DFT results

| Crystal | Symmetry | Method | Result |
|---|---|---|---|
| BaGa | R-3m, rhombohedral | r2SCAN+rVV10 | electric field gradient Vzz at Ba -5.82 ×10²¹ V/m²; ηQ(Ba) 0.00; magnitude of e²qQ/h at the Ba site 33.2 MHz; highest NQR transition frequency for Ba 16.6 MHz; electric field gradient Vzz at Ga 0.72 ×10²¹ V/m²; ηQ(Ga) 0.00 |
| Sr2YZn4Si4 | Immm, orthorhombic | r2SCAN | electric field gradient Vzz at Sr 1.43 ×10²¹ V/m²; ηQ(Sr) 0.64; magnitude of e²qQ/h at the Sr site 10.5 MHz; highest NQR transition frequency for Sr 1.70 MHz; electric field gradient Vzz at Y -2.81 ×10²¹ V/m²; ηQ(Y) 0.17 |
| CaAlSn2 | I4/mmm, tetragonal | r2SCAN | electric field gradient Vzz at Ca 0.37 ×10²¹ V/m²; ηQ(Ca) 0.00; magnitude of e²qQ/h at the Ca site 0.369 MHz; highest NQR transition frequency for Ca 0.079 MHz; electric field gradient Vzz at Al -0.43 ×10²¹ V/m²; ηQ(Al) 0.00 |
| NiPt8Au2 | C2/m, monoclinic | r2SCAN | electric field gradient Vzz at Ni 3.17 ×10²¹ V/m²; ηQ(Ni) 0.86; magnitude of e²qQ/h at the Ni site 12.4 MHz; highest NQR transition frequency for Ni 6.92 MHz |
| MgPd2CuH | P4/mmm, tetragonal | r2SCAN | electric field gradient Vzz at Mg -0.50 ×10²¹ V/m²; ηQ(Mg) 0.00; magnitude of e²qQ/h at the Mg site 2.39 MHz; highest NQR transition frequency for Mg 0.718 MHz; electric field gradient Vzz at Pd 4.12 ×10²¹ V/m²; ηQ(Pd) 0.05 |
| Rh3ZnGa2 | P4/mmm | r2SCAN | electric field gradient Vzz at Zn 0.74 ×10²¹ V/m²; ηQ(Zn) 0.00; magnitude of e²qQ/h at the Zn site 2.18 MHz; highest NQR transition frequency for Zn 0.654 MHz; electric field gradient Vzz at Ga -0.33 ×10²¹ V/m²; ηQ(Ga) 0.00 |
| La4MgNi | F-43m, cubic | r2SCAN | electric field gradient Vzz at Mg 0.15 ×10²¹ V/m²; ηQ(Mg) 0.00; magnitude of e²qQ/h at the Mg site 0.740 MHz; highest NQR transition frequency for Mg 0.222 MHz; electric field gradient Vzz at Ni 6.91 ×10²¹ V/m²; ηQ(Ni) 0.00 |
| RbLu(SO4)2 | P2/c, monoclinic | r2SCAN | electric field gradient Vzz at Rb 2.88 ×10²¹ V/m²; ηQ(Rb) 0.63; magnitude of e²qQ/h at the Rb site 9.29 MHz; highest NQR transition frequency for Rb 4.95 MHz; electric field gradient Vzz at Lu -7.10 ×10²¹ V/m²; ηQ(Lu) 0.89 |
| TiIr3Ga2 | Cmmm, orthorhombic | r2SCAN | electric field gradient Vzz at Ti 1.14 ×10²¹ V/m²; ηQ(Ti) 0.03; magnitude of e²qQ/h at the Ti site 6.83 MHz; highest NQR transition frequency for Ti 1.46 MHz |
| Zn2(SeO3)F2 | Pnma, orthorhombic | r2SCAN | electric field gradient Vzz at F -6.60 ×10²¹ V/m²; ηQ(F) 0.42 |
| LaSnS | P4/nmm, tetragonal | r2SCAN+rVV10 | electric field gradient Vzz at S -2.48 ×10²¹ V/m²; ηQ(S) 0.00; magnitude of e²qQ/h at the S site 4.16 MHz; highest NQR transition frequency for S 2.08 MHz |
| K2Pa2Te5 | Cmce, orthorhombic | r2SCAN+rVV10 | electric field gradient Vzz at K -0.98 ×10²¹ V/m²; ηQ(K) 0.97; magnitude of e²qQ/h at the K site 1.43 MHz; highest NQR transition frequency for K 0.820 MHz |
| RbNaSeO3 | P-3m1 | r2SCAN | electric field gradient Vzz at Rb 2.00 ×10²¹ V/m²; ηQ(Rb) 0.00; magnitude of e²qQ/h at the Rb site 6.44 MHz; highest NQR transition frequency for Rb 3.22 MHz; electric field gradient Vzz at Se -33.8 ×10²¹ V/m²; ηQ(Se) 0.00 |
| NaIr2Ga2 | P4/mbm, tetragonal | r2SCAN | electric field gradient Vzz at Na 1.81 ×10²¹ V/m²; ηQ(Na) 0.00; magnitude of e²qQ/h at the Na site 4.55 MHz; highest NQR transition frequency for Na 2.28 MHz; electric field gradient Vzz at Ga -5.57 ×10²¹ V/m²; ηQ(Ga) 0.26 |
| LiNpSb2O8 | Cmmm | r2SCAN+U | electric field gradient Vzz at Li -0.112 ×10²¹ V/m²; ηQ(Li) 0.50; magnitude of e²qQ/h at the Li site 0.108 MHz; highest NQR transition frequency for Li 0.056 MHz; electric field gradient Vzz at Sb 6.88 ×10²¹ V/m²; ηQ(Sb) 0.53 |
| Ti3MoIr2 | P4/mmm | r2SCAN | electric field gradient Vzz at Mo 10.1 ×10²¹ V/m²; ηQ(Mo) 0.00; magnitude of e²qQ/h at the Mo site 5.38 MHz; highest NQR transition frequency for Mo 1.61 MHz |
| YMg2As2 | P-3m1, trigonal | r2SCAN | electric field gradient Vzz at Y -0.21 ×10²¹ V/m²; ηQ(Y) 0.00; electric field gradient Vzz at Mg 0.03 ×10²¹ V/m²; electric field gradient Vzz at As 0.12 ×10²¹ V/m²; ηQ(As) 0.00; magnitude of e²qQ/h at the As site 0.932 MHz |
| TiTaN | Pnma, orthorhombic | r2SCAN | electric field gradient Vzz at Ti -3.88 ×10²¹ V/m²; ηQ(Ti) 0.53; magnitude of e²qQ/h at the Ti site 23.2 MHz; highest NQR transition frequency for Ti 4.82 MHz; electric field gradient Vzz at Ta 12.1 ×10²¹ V/m²; ηQ(Ta) 0.34 |
| BaMg2Ag4Al | R-3m, rhombohedral | r2SCAN | electric field gradient Vzz at Ba -5.38 ×10²¹ V/m²; ηQ(Ba) 0.00; magnitude of e²qQ/h at the Ba site 30.7 MHz; highest NQR transition frequency for Ba 15.4 MHz; electric field gradient Vzz at Mg 0.71 ×10²¹ V/m²; ηQ(Mg) 0.00 |
| LaBiSb2 | P4/mmm, tetragonal | r2SCAN+rVV10 | electric field gradient Vzz at La -3.94 ×10²¹ V/m²; ηQ(La) 0.00; magnitude of e²qQ/h at the La site 19.6 MHz; highest NQR transition frequency for La 4.20 MHz; electric field gradient Vzz at Bi 36.8 ×10²¹ V/m²; ηQ(Bi) 0.00 |
| La12Co6Al | Im-3, cubic | r2SCAN | electric field gradient Vzz at La 7.18 ×10²¹ V/m²; ηQ(La) 0.92; magnitude of e²qQ/h at the La site 35.8 MHz; highest NQR transition frequency for La 6.97 MHz; electric field gradient Vzz at Co -3.26 ×10²¹ V/m²; ηQ(Co) 0.02 |
| Y2ScPd | P4/mmm | r2SCAN | electric field gradient Vzz at Y 1.83 ×10²¹ V/m²; ηQ(Y) 0.00; electric field gradient Vzz at Sc 0.85 ×10²¹ V/m²; ηQ(Sc) 0.00; magnitude of e²qQ/h at the Sc site 4.52 MHz; highest NQR transition frequency for Sc 0.968 MHz |
| C4H7N5O | P-1 | r2SCAN+rVV10 | electric field gradient Vzz at O -15.7 ×10²¹ V/m²; ηQ(O) 0.12; magnitude of e²qQ/h at the O site 9.69 MHz; highest NQR transition frequency for O 2.90 MHz |
| Sr3MnTi2O9 | P-3m1, trigonal | r2SCAN+U | electric field gradient Vzz at Mn 0.057 ×10²¹ V/m²; ηQ(Mn) 0.62; magnitude of e²qQ/h at the Mn site 0.456 MHz; highest NQR transition frequency for Mn 0.129 MHz; electric field gradient Vzz at Ti -0.08 ×10²¹ V/m²; ηQ(Ti) 0.03 |